Relaxed structures from a DFT study of InMe3 adsorbed on bare Al(111)

They can include metastable forms and reference structures, such as a clean host or a free molecule. Learned potentials proposed many of the starting structures, and made any amorphous part.

A slab (Al64C3H9In), relaxed in r2SCAN+rVV10 with the first 32 atoms held:
77
Lattice="11.281 0 0 -5.6405 9.7697 0 0 0 28" pbc="T T F"
Al 0 1.628 5
Al 2.82 1.628 5
Al 5.641 1.628 5
Al 8.461 1.628 5
Al -1.41 4.071 5
Al 1.41 4.071 5
Al 4.23 4.071 5
Al 7.051 4.071 5
Al -2.82 6.513 5
Al 0 6.513 5
Al 2.82 6.513 5
Al 5.641 6.513 5
Al -4.23 8.956 5
Al -1.41 8.956 5
Al 1.41 8.956 5
Al 4.23 8.956 5
Al 1.41 0.814 7.303
Al 4.23 0.814 7.303
Al 7.051 0.814 7.303
Al 9.871 0.814 7.303
Al 0 3.257 7.303
Al 2.82 3.257 7.303
Al 5.641 3.257 7.303
Al 8.461 3.257 7.303
Al -1.41 5.699 7.303
Al 1.41 5.699 7.303
Al 4.23 5.699 7.303
Al 7.051 5.699 7.303
Al -2.82 8.141 7.303
Al 0 8.141 7.303
Al 2.82 8.141 7.303
Al 5.641 8.141 7.303
Al -0.004 0.011 9.64
Al 2.803 0.009 9.636
Al 5.628 0.005 9.615
Al 8.449 0.008 9.613
Al 1.397 2.439 9.64
Al 4.216 2.444 9.608
Al 9.864 2.446 9.607
Al 7.041 2.45 9.611
Al -0.014 4.89 9.614
Al 2.806 4.891 9.616
Al 5.629 4.89 9.615
Al 8.449 4.888 9.612
Al -1.421 7.335 9.615
Al 1.398 7.333 9.612
Al 4.217 7.335 9.615
Al 7.041 7.338 9.607
Al 5.63 1.634 11.929
Al 8.443 1.637 11.932
Al -1.428 4.079 11.933
Al 1.395 4.084 11.937
Al 4.216 4.08 11.932
Al 7.036 4.078 11.942
Al -2.83 6.516 11.929
Al -0.016 6.52 11.942
Al 2.804 6.521 11.945
Al 5.624 6.518 11.931
Al -1.417 8.958 11.934
Al 1.395 8.964 11.941
Al 4.209 8.96 11.934
Al -0.021 1.639 11.975
Al 2.808 1.641 11.982
Al -4.25 8.956 11.981
In 1.427 0.785 14.704
H 4.177 1.335 14.928
H 9.958 1.359 14.921
H -0.426 2.897 14.927
H -3.352 7.884 14.93
H 3.288 2.877 14.971
H 6.148 7.907 14.956
C 3.277 1.834 15.287
C -0.417 1.859 15.263
C -4.231 8.425 15.282
H -0.409 1.85 16.357
H 3.276 1.802 16.381
H -4.214 8.44 16.376

A slab (Al64C3H9In), relaxed in r2SCAN+rVV10 with the first 32 atoms held:
77
Lattice="11.281 0 0 -5.6405 9.7697 0 0 0 28" pbc="T T F"
Al 0 1.628 5
Al 2.82 1.628 5
Al 5.641 1.628 5
Al 8.461 1.628 5
Al -1.41 4.071 5
Al 1.41 4.071 5
Al 4.23 4.071 5
Al 7.051 4.071 5
Al -2.82 6.513 5
Al 0 6.513 5
Al 2.82 6.513 5
Al 5.641 6.513 5
Al -4.23 8.956 5
Al -1.41 8.956 5
Al 1.41 8.956 5
Al 4.23 8.956 5
Al 1.41 0.814 7.303
Al 4.23 0.814 7.303
Al 7.051 0.814 7.303
Al 9.871 0.814 7.303
Al 0 3.257 7.303
Al 2.82 3.257 7.303
Al 5.641 3.257 7.303
Al 8.461 3.257 7.303
Al -1.41 5.699 7.303
Al 1.41 5.699 7.303
Al 4.23 5.699 7.303
Al 7.051 5.699 7.303
Al -2.82 8.141 7.303
Al 0 8.141 7.303
Al 2.82 8.141 7.303
Al 5.641 8.141 7.303
Al 2.807 0.008 9.619
Al 5.63 0.005 9.61
Al 8.444 0.002 9.617
Al 11.271 0.008 9.618
Al 1.398 2.448 9.618
Al 4.213 2.45 9.617
Al 7.037 2.449 9.611
Al 9.861 2.448 9.622
Al -0.01 4.898 9.617
Al 2.809 4.898 9.612
Al 5.626 4.894 9.614
Al 8.449 4.893 9.611
Al -1.419 7.334 9.61
Al 4.214 7.331 9.613
Al 7.037 7.338 9.617
Al 1.398 7.334 9.654
Al -0.017 1.637 11.949
Al 2.803 1.64 11.946
Al 5.619 1.64 11.931
Al 8.441 1.638 11.937
Al -1.429 4.082 11.938
Al 1.389 4.077 11.93
Al 4.212 4.082 11.934
Al 7.032 4.082 11.936
Al -2.84 6.526 11.931
Al 5.623 6.524 11.935
Al -4.247 8.964 11.947
Al -1.437 8.973 11.926
Al 4.216 8.968 11.93
Al -0.012 6.525 11.984
Al 2.794 6.528 11.979
Al 1.394 8.96 11.984
In 1.338 7.37 14.778
H 6.228 0.306 14.948
H 3.092 5.177 14.936
H 4.061 6.67 14.942
H -1.434 6.954 14.935
H 8.005 0.209 14.966
H -0.629 5.368 14.982
C 3.137 6.207 15.291
C -0.569 6.405 15.311
C 1.445 9.505 15.309
H 3.152 6.193 16.386
H -0.598 6.425 16.405
H 1.433 9.523 16.404

A slab (Al64C3H9In), relaxed in r2SCAN+rVV10 with the first 32 atoms held:
77
Lattice="11.281 0 0 -5.6405 9.7697 0 0 0 28" pbc="T T F"
Al 0 1.628 5
Al 2.82 1.628 5
Al 5.641 1.628 5
Al 8.461 1.628 5
Al -1.41 4.071 5
Al 1.41 4.071 5
Al 4.23 4.071 5
Al 7.051 4.071 5
Al -2.82 6.513 5
Al 0 6.513 5
Al 2.82 6.513 5
Al 5.641 6.513 5
Al -4.23 8.956 5
Al -1.41 8.956 5
Al 1.41 8.956 5
Al 4.23 8.956 5
Al 1.41 0.814 7.303
Al 4.23 0.814 7.303
Al 7.051 0.814 7.303
Al 9.871 0.814 7.303
Al 0 3.257 7.303
Al 2.82 3.257 7.303
Al 5.641 3.257 7.303
Al 8.461 3.257 7.303
Al -1.41 5.699 7.303
Al 1.41 5.699 7.303
Al 4.23 5.699 7.303
Al 7.051 5.699 7.303
Al -2.82 8.141 7.303
Al 0 8.141 7.303
Al 2.82 8.141 7.303
Al 5.641 8.141 7.303
Al 2.804 0.001 9.61
Al 5.621 0.008 9.596
Al -1.41 2.441 9.609
Al 1.402 2.447 9.619
Al 4.212 2.447 9.603
Al 7.032 2.445 9.602
Al -0.007 4.928 9.625
Al 2.814 4.889 9.607
Al 5.621 4.902 9.609
Al 8.44 4.896 9.59
Al -1.397 7.322 9.621
Al 1.377 7.315 9.65
Al 7.036 7.341 9.612
Al 2.825 9.752 9.648
Al 5.637 9.764 9.636
Al 4.213 7.346 9.652
Al 2.815 1.638 11.934
Al 5.62 1.645 11.923
Al 8.447 1.644 11.91
Al -1.427 4.089 11.886
Al 1.398 4.087 11.918
Al 4.226 4.08 11.923
Al 7.028 4.08 11.916
Al -2.838 6.521 11.894
Al 2.789 6.502 11.927
Al 5.638 6.521 11.933
Al -4.224 8.961 11.946
Al -1.423 8.963 11.908
Al 1.357 8.972 11.891
Al 0.008 1.644 11.952
Al 4.271 8.988 12.028
Al -0.012 6.535 12.547
In 2.925 8.143 14.412
C -0.107 6.491 14.553
H -1.059 6.058 14.874
H 0.692 5.877 14.98
H -0.044 7.493 14.989
H 6.53 0.137 15.06
H 3.377 5.526 15.166
H 8.096 0.906 15.371
H 4.807 6.501 15.549
C 1.887 9.75 15.472
C 3.717 6.475 15.581
H 1.809 9.48 16.526
H 3.378 6.57 16.612

A slab (Al64C3H9In), relaxed in r2SCAN+rVV10 with the first 32 atoms held:
77
Lattice="11.281 0 0 -5.6405 9.7697 0 0 0 28" pbc="T T F"
Al 0 1.628 5
Al 2.82 1.628 5
Al 5.641 1.628 5
Al 8.461 1.628 5
Al -1.41 4.071 5
Al 1.41 4.071 5
Al 4.23 4.071 5
Al 7.051 4.071 5
Al -2.82 6.513 5
Al 0 6.513 5
Al 2.82 6.513 5
Al 5.641 6.513 5
Al -4.23 8.956 5
Al -1.41 8.956 5
Al 1.41 8.956 5
Al 4.23 8.956 5
Al 1.41 0.814 7.303
Al 4.23 0.814 7.303
Al 7.051 0.814 7.303
Al 9.871 0.814 7.303
Al 0 3.257 7.303
Al 2.82 3.257 7.303
Al 5.641 3.257 7.303
Al 8.461 3.257 7.303
Al -1.41 5.699 7.303
Al 1.41 5.699 7.303
Al 4.23 5.699 7.303
Al 7.051 5.699 7.303
Al -2.82 8.141 7.303
Al 0 8.141 7.303
Al 2.82 8.141 7.303
Al 5.641 8.141 7.303
Al 8.447 0.011 9.609
Al 11.266 0.014 9.602
Al 1.391 2.449 9.607
Al 9.866 2.449 9.615
Al 4.223 2.453 9.628
Al -2.822 4.889 9.632
Al -0.009 4.891 9.609
Al 2.805 4.892 9.599
Al 5.641 4.878 9.643
Al 1.407 7.327 9.604
Al 4.212 7.335 9.607
Al 7.034 7.334 9.605
Al -1.412 7.365 9.635
Al -2.805 9.766 9.633
Al -0.035 9.753 9.633
Al 7.039 2.457 9.658
Al -0.017 1.64 11.932
Al 2.803 1.641 11.914
Al 5.601 1.603 11.921
Al 8.467 1.631 11.928
Al -1.398 4.069 11.946
Al 1.399 4.077 11.927
Al 4.192 4.09 11.911
Al -2.823 6.538 11.908
Al 0.007 6.519 11.915
Al 2.815 6.519 11.927
Al 5.622 6.529 11.926
Al -4.245 8.959 11.905
Al 1.412 8.952 11.913
Al 4.216 8.962 11.921
Al 7.071 4.112 12.029
Al -1.418 8.949 12.518
In 5.701 3.163 14.394
C -1.407 8.955 14.518
H -1.513 7.941 14.914
H -0.471 9.372 14.901
H -2.234 9.558 14.906
H 7.491 1.153 15.071
H 4.167 5.361 15.105
H 3.169 3.899 15.211
C 4.152 4.319 15.427
C 7.03 1.959 15.64
H 7.812 2.612 16.032
H 6.457 1.546 16.471
H 4.344 4.262 16.499

The free adsorbate (C3H9In), relaxed in r2SCAN+rVV10:
13
C3H9In
In 0.002 -0.005 -0.033
C 1.884 1.072 0.001
H 2.109 1.372 1.027
H 1.826 1.979 -0.602
H 2.706 0.455 -0.359
C -0.016 -2.174 -0.038
H 0.865 -2.576 -0.538
H -0.911 -2.562 -0.523
H -0.009 -2.536 0.992
C -1.867 1.097 0.001
H -2.148 1.294 1.038
H -1.769 2.057 -0.505
H -2.672 0.528 -0.462

A slab (Al64C3H9In), relaxed in rev-vdW-DF2 with the first 32 atoms held:
77
Lattice="11.4311 0 0 -5.7155 9.8996 0 0 0 28.3724" pbc="T T F"
Al 0 1.65 5.066
Al 2.857 1.65 5.066
Al 5.716 1.65 5.066
Al 8.573 1.65 5.066
Al -1.429 4.125 5.066
Al 1.429 4.125 5.066
Al 4.286 4.125 5.066
Al 7.145 4.125 5.066
Al -2.857 6.6 5.066
Al 0 6.6 5.066
Al 2.857 6.6 5.066
Al 5.716 6.6 5.066
Al -4.286 9.075 5.066
Al -1.429 9.075 5.066
Al 1.429 9.075 5.066
Al 4.286 9.075 5.066
Al 1.429 0.825 7.4
Al 4.286 0.825 7.4
Al 7.145 0.825 7.4
Al 10.002 0.825 7.4
Al 0 3.3 7.4
Al 2.858 3.3 7.4
Al 5.716 3.3 7.4
Al 8.573 3.3 7.4
Al -1.429 5.775 7.4
Al 1.429 5.775 7.4
Al 4.286 5.775 7.4
Al 7.145 5.775 7.4
Al -2.857 8.249 7.4
Al 0 8.249 7.4
Al 2.858 8.249 7.4
Al 5.716 8.249 7.4
Al -1.415 2.467 9.732
Al 4.295 2.466 9.734
Al 7.157 2.472 9.742
Al -2.849 4.941 9.743
Al 0.008 4.944 9.744
Al 2.865 4.945 9.748
Al 5.726 4.944 9.748
Al -4.275 7.422 9.735
Al -1.418 7.42 9.746
Al 1.438 7.419 9.742
Al 4.295 7.42 9.748
Al 0.01 9.893 9.746
Al 2.867 9.895 9.743
Al 0.017 0 9.766
Al 1.437 2.46 9.766
Al -2.853 9.897 9.766
Al 0.015 1.641 12.133
Al 2.886 1.645 12.143
Al 5.744 1.635 12.101
Al 8.593 1.639 12.1
Al -1.41 4.114 12.102
Al 1.449 4.116 12.105
Al 4.31 4.114 12.104
Al 7.167 4.112 12.119
Al -2.831 6.584 12.1
Al 0.022 6.587 12.113
Al 2.88 6.586 12.118
Al 5.736 6.584 12.106
Al -4.266 9.053 12.143
Al -1.399 9.059 12.106
Al 1.453 9.062 12.113
Al 4.306 9.059 12.104
In 1.511 0.782 14.91
H 10.151 1.222 15.06
H 4.244 1.476 15.09
H -0.454 2.817 15.059
H 3.267 2.983 15.113
H 6.438 7.975 15.111
H -3.199 8.051 15.092
C -0.406 1.781 15.42
C 3.32 1.942 15.459
C -4.114 8.534 15.46
H -0.423 1.791 16.522
H 3.337 1.935 16.561
H -4.102 8.524 16.561

A slab (Al64C3H9In), relaxed in vdW-DF2 with the first 32 atoms held:
77
Lattice="11.5698 0 0 -5.7849 10.0198 0 0 0 28.7168" pbc="T T F"
Al 0 1.67 5.128
Al 2.892 1.67 5.128
Al 5.785 1.67 5.128
Al 8.678 1.67 5.128
Al -1.446 4.175 5.128
Al 1.446 4.175 5.128
Al 4.338 4.175 5.128
Al 7.231 4.175 5.128
Al -2.892 6.68 5.128
Al 0 6.68 5.128
Al 2.892 6.68 5.128
Al 5.785 6.68 5.128
Al -4.338 9.185 5.128
Al -1.446 9.185 5.128
Al 1.446 9.185 5.128
Al 4.338 9.185 5.128
Al 1.446 0.835 7.49
Al 4.338 0.835 7.49
Al 7.231 0.835 7.49
Al 10.124 0.835 7.49
Al 0 3.34 7.49
Al 2.892 3.34 7.49
Al 5.785 3.34 7.49
Al 8.678 3.34 7.49
Al -1.446 5.845 7.49
Al 1.446 5.845 7.49
Al 4.338 5.845 7.49
Al 7.231 5.845 7.49
Al -2.892 8.349 7.49
Al 0 8.349 7.49
Al 2.892 8.349 7.49
Al 5.785 8.349 7.49
Al 2.917 0 9.88
Al -1.426 2.494 9.857
Al 1.48 2.49 9.873
Al 4.353 2.489 9.884
Al 7.255 2.493 9.862
Al -2.868 4.996 9.865
Al 0.023 5 9.86
Al 2.92 5 9.859
Al 5.812 5.004 9.866
Al -4.318 7.498 9.866
Al -1.42 7.502 9.857
Al 1.472 7.505 9.867
Al 4.362 7.503 9.875
Al -5.761 10.003 9.856
Al 0.025 10.009 9.853
Al 2.913 10.006 9.868
Al 5.829 1.645 12.249
Al 0.031 1.652 12.229
Al 1.483 4.163 12.246
Al -1.398 9.166 12.238
Al 8.715 1.65 12.271
Al -1.407 4.157 12.266
Al 4.381 4.163 12.254
Al 7.273 4.154 12.278
Al -2.848 6.658 12.268
Al 0.041 6.663 12.27
Al 2.935 6.662 12.281
Al 5.829 6.661 12.3
Al -4.3 9.164 12.254
Al 1.486 9.166 12.275
Al 4.379 9.162 12.281
Al 2.934 1.655 12.371
H 0.015 1.914 15.543
H 0.744 3.542 15.54
H -1.827 9.072 15.549
H 5.514 2.472 15.593
H 4.472 3.921 15.609
H -3.602 8.905 15.57
In 2.821 1.633 15.777
C 0.776 2.551 15.997
C 4.638 2.936 16.049
C -2.75 9.424 16.013
H 0.561 2.648 17.064
H 4.818 3.054 17.12
H -2.717 9.195 17.081

A slab (Al64C3H9In), relaxed in rev-vdW-DF2 with the first 32 atoms held:
77
Lattice="11.4311 0 0 -5.7155 9.8996 0 0 0 28.3724" pbc="T T F"
Al 0 1.65 5.066
Al 2.857 1.65 5.066
Al 5.716 1.65 5.066
Al 8.573 1.65 5.066
Al -1.429 4.125 5.066
Al 1.429 4.125 5.066
Al 4.286 4.125 5.066
Al 7.145 4.125 5.066
Al -2.857 6.6 5.066
Al 0 6.6 5.066
Al 2.857 6.6 5.066
Al 5.716 6.6 5.066
Al -4.286 9.075 5.066
Al -1.429 9.075 5.066
Al 1.429 9.075 5.066
Al 4.286 9.075 5.066
Al 1.429 0.825 7.4
Al 4.286 0.825 7.4
Al 7.145 0.825 7.4
Al 10.002 0.825 7.4
Al 0 3.3 7.4
Al 2.858 3.3 7.4
Al 5.716 3.3 7.4
Al 8.573 3.3 7.4
Al -1.429 5.775 7.4
Al 1.429 5.775 7.4
Al 4.286 5.775 7.4
Al 7.145 5.775 7.4
Al -2.857 8.249 7.4
Al 0 8.249 7.4
Al 2.858 8.249 7.4
Al 5.716 8.249 7.4
Al -1.405 2.459 9.741
Al 4.285 2.466 9.73
Al 7.143 2.464 9.73
Al 2.869 4.943 9.745
Al 8.569 4.943 9.714
Al 5.709 4.955 9.73
Al -4.282 7.43 9.73
Al -1.396 7.407 9.729
Al -2.855 9.889 9.735
Al 0 9.895 9.723
Al 1.441 2.47 9.754
Al 0.012 4.988 9.751
Al 1.41 7.396 9.777
Al 4.285 7.436 9.8
Al -5.695 9.886 9.771
Al 2.887 9.869 9.784
Al -1.409 4.131 12.048
Al -2.828 6.582 12.034
Al 1.391 9.06 12.046
Al 2.892 1.64 12.103
Al 5.725 1.646 12.085
Al 8.593 1.647 12.081
Al 0.053 1.659 12.139
Al 1.441 4.133 12.098
Al 4.312 4.12 12.094
Al 7.154 4.111 12.071
Al 2.834 6.566 12.117
Al 5.756 6.589 12.083
Al -1.405 9.039 12.061
Al -4.231 9.059 12.113
Al 4.393 9.105 12.213
Al 0.017 6.598 12.774
In 3.157 8.247 14.604
C -0.115 6.531 14.78
H -1.133 6.23 15.075
H 0.589 5.794 15.198
H 4.763 6.059 15.245
H 0.089 7.511 15.239
H 0.957 9.883 15.152
H 8.182 0.853 15.55
C 1.946 9.788 15.621
C 4 6.61 15.81
H 3.182 5.928 16.081
H 4.441 7.032 16.723
H 1.83 9.503 16.676

A slab (Al64C3H9In), relaxed in vdW-DF2 with the first 32 atoms held:
77
Lattice="11.5698 0 0 -5.7849 10.0198 0 0 0 28.7168" pbc="T T F"
Al 0 1.67 5.128
Al 2.892 1.67 5.128
Al 5.785 1.67 5.128
Al 8.678 1.67 5.128
Al -1.446 4.175 5.128
Al 1.446 4.175 5.128
Al 4.338 4.175 5.128
Al 7.231 4.175 5.128
Al -2.892 6.68 5.128
Al 0 6.68 5.128
Al 2.892 6.68 5.128
Al 5.785 6.68 5.128
Al -4.338 9.185 5.128
Al -1.446 9.185 5.128
Al 1.446 9.185 5.128
Al 4.338 9.185 5.128
Al 1.446 0.835 7.49
Al 4.338 0.835 7.49
Al 7.231 0.835 7.49
Al 10.124 0.835 7.49
Al 0 3.34 7.49
Al 2.892 3.34 7.49
Al 5.785 3.34 7.49
Al 8.678 3.34 7.49
Al -1.446 5.845 7.49
Al 1.446 5.845 7.49
Al 4.338 5.845 7.49
Al 7.231 5.845 7.49
Al -2.892 8.349 7.49
Al 0 8.349 7.49
Al 2.892 8.349 7.49
Al 5.785 8.349 7.49
Al -2.88 4.989 9.838
Al 0.029 5.036 9.846
Al 5.786 5.005 9.838
Al -4.315 7.513 9.833
Al -1.408 7.494 9.817
Al 0.002 10.012 9.849
Al -1.403 2.475 9.866
Al 1.479 2.501 9.884
Al 4.347 2.501 9.854
Al 7.237 2.486 9.854
Al 2.915 5.015 9.903
Al 1.448 7.478 9.853
Al -5.757 9.996 9.908
Al -2.881 10.005 9.851
Al 2.942 9.985 9.891
Al 4.35 7.535 9.968
Al 8.72 1.621 12.248
Al 5.808 1.653 12.248
Al 7.278 4.125 12.22
Al -1.388 4.176 12.203
Al -2.795 6.641 12.185
Al 5.903 6.64 12.205
Al -1.418 9.11 12.208
Al 1.381 9.117 12.167
Al 0.081 1.673 12.32
Al 2.944 1.663 12.268
Al 1.459 4.213 12.293
Al 4.388 4.179 12.269
Al -4.255 9.158 12.259
Al 2.87 6.672 12.359
Al 4.479 9.184 12.484
Al 0.006 6.647 13.176
In 3.721 8.215 15.045
C -0.088 6.629 15.188
H -0.963 6.063 15.521
H 1.484 9.895 15.497
H 0.799 6.16 15.627
H -0.17 7.643 15.59
H 5.819 6.424 15.668
H 4.261 5.695 16.129
C 4.86 6.607 16.151
C 2.243 9.499 16.173
H 8.578 0.306 16.626
H 1.775 8.897 16.951
H 5.013 6.921 17.184
